At the transition-state theory on optB88-vdW//r²SCAN+rVV10 (no better than guessing on published processes) level, the initial uptake of bis(cyclopentadienyl)dimethylhafnium after the inhibitor (dimethylamino)trimethylsilane (100 Pa; a layer with a one-molecule gap in each cell wherever it stays) on clean W(110) compared with amorphous SiO₂ with an OH density of 4.1 nm⁻² (precursor at 10 Pa) (remark: r2SCAN+rVV10 missed its lab check on sticking probabilities; first steps on ideal surfaces, not a film's selectivity; one patch of a glass that a learned potential made; the slab has a lower form; this approach missed its lab check on selectivity; uptake on SiO2 is rough; uptake on W(110) may be too high) shows a log10 of the uptake rate ratio of W(110) to SiO₂ at 150 °C of 7.5.